DFT results

Ga3AlSb4 in Amm2 by r²SCAN => mean atomic volume 29.0 Å³/atom